First-principles data

* Se8Ta3W (P-6m2): PET-OMAD-S (machine-learned potential) (remark: doubtful: it includes the strain energy of another functional's geometry) ΔH_f -0.76 eV per atom
* InSbP2O8 (C2/m): DFT-r2SCAN ΔH_f -1.98 eV per atom
* Hf2SSe5 (Pm): r²SCAN+rVV10 (remark: doubtful: it includes the strain energy of another functional's geometry) ΔH_f -1.22 eV per atom
* Ag4InSc5 (P4/mmm): MS2 (remark: doubtful: it includes the strain energy of another functional's geometry) ΔH_f -0.35 eV per atom
* F8SbTl (Amm2): WC (remark: doubtful: it relaxed to a cell whose proportions differ from the given one's by over 8%) ΔH_f -1.94 eV per atom
* Hg3Pb3SeTe5 (Cm): DFT-r2SCAN (remark: doubtful: it includes the strain energy of another functional's geometry) ΔH_f -0.27 eV per atom
* CsLi3S2 (P-4m2): DFT-PBEsol ΔH_f -0.95 eV per atom
* Co5Ni2Si2Ge2 (P3m1): DFT (LDA) (remark: doubtful: it includes the strain energy of another functional's geometry) ΔH_f -0.28 eV per atom
* FePt4Ni4 (I4/mmm): DFT-PBEsol ΔH_f -0.14 eV per atom
* AuInTeSe (P4mm): SevenNet-l3i5 (machine-learned potential) ΔH_f -0.16 eV per atom
* In2S4Sc (Imma): SevenNet-l3i5 (machine-learned potential) ΔH_f -0.98 eV per atom
* Al4Co5Ga (P4/mmm): DFT-HSE06 ΔH_f -0.38 eV per atom
* BrIN2Sr4 (R-3m): DFT-r2SCAN ΔH_f -1.48 eV per atom
* lead dioxide (Pnma): DFT (LDA) (remark: doubtful: it includes the strain energy of another functional's geometry) ΔH_f -1.16 eV per atom; vs measured: PbO2 (plattnerite, P42/mnm): formation enthalpy -277.4 kJ/mol, or -0.9584 eV/atom (298.15 K)
* Bi3ScSe2Te4 (Imm2): PET-MAD-S 1.6 (machine-learned potential) ΔH_f -0.37 eV per atom
* BaCu2HgP2 (P-3m1): DFT-PBEsol ΔH_f -0.32 eV per atom